Computed values

When trigonal Pd2Al3 (space group P-3m1, trigonal) (D5₁₃ structure, uniaxial tension along [2-1-10], all other stress components relaxed) is calculated with PBEsol, the true tensile stress σ at ε = 1% is 1.82 GPa, the true tensile stress σ at ε = 2.5% is 4.43 GPa, the true tensile stress σ at ε = 5% is 8.44 GPa, the true tensile stress σ at ε = 7.5% is 12.0 GPa, the true tensile stress σ at ε = 10% is 15.0 GPa and the true tensile stress σ at ε = 12.5% is 17.4 GPa.
When an ordered alloy with calcium at a site fraction x = 1/16 on the tungsten sublattice of W (space group Im-3m, cubic) (neutral W15Ca supercell, space group Pm-3m, uniaxial tension along [100], transverse stresses relaxed) is calculated with PBEsol, the true tensile stress σ at ε = 13.9% is 26.7 GPa, the true tensile stress σ at ε = 15% is 26.5 GPa, the true tensile stress σ at ε = 16.2% is 25.8 GPa and the true tensile stress σ at ε = 17.5% is 25.2 GPa.
When an ordered alloy with iridium at a site fraction x = 1/16 on the copper sublattice of Cu (space group Fm-3m, cubic) (neutral Cu15Ir cell with Im-3m symmetry, [110] tension, lateral contraction and shears free to relax) is calculated with PBEsol, the true tensile stress σ at ε = 8.8% is 5.67 GPa and the true tensile stress σ at ε = 10% is 5.05 GPa.
When NbSi2 (space group P6222) (C40 structure, in tension along [0001], other stresses relaxed) is calculated with r²SCAN, the true tensile stress σ at ε = 15% is 34.7 GPa.